{"compound": "monoclinic ZrO₂(1̄11) hydroxylated with 4.5 bridging OH/nm²", "system": "recoil ejection of Zr from the surface, Zr sitting 2.05 Å below the top atom, 6-fold coordinated to substrate O, kicked straight out along the normal, lateral cell area 1.33 nm², 0 K", "method": "r²SCAN molecular dynamics", "remark": "not checked against measurements; the free atom's calculated spin isn't the real one's", "outward kinetic energy left to the ZrO2 once it has escaped (estimated after a recoil of 24.27 eV) [eV]": 1.07, "outward kinetic energy left to the ZrO2 once it has escaped (estimated after a recoil of 26.88 eV) [eV]": 3.09, "outward kinetic energy left to the ZrO2 once it has escaped (estimated after a recoil of 33.11 eV) [eV]": 8.07}